Computed values

[r²SCAN+rVV10] rock-salt Zn0.67Mg0.33O doped with 4.17 at.% Be (cation basis), σ = 0, single SQS configuration, Zn30Mg16Be2O48 (remark: this method missed its lab check): total energy difference with respect to the wurtzite phase = 53.0 meV per formula unit